Crystal & Symmetry & Theory & DOS within ~0.2 eV of E$_{F}$ [states/eV per atom] & Highest spin magnetic moment among all atomic sites [Bohr magnetons] & Largest single-atom μ$_{orb}$ (magnitude) [Bohr magnetons] \\
\hline
BaEr$_{2}$PdO$_{5}$ & Immm, no. 71 & PBEsol+SOC & 1.267 & 2.531 & 4.034 \\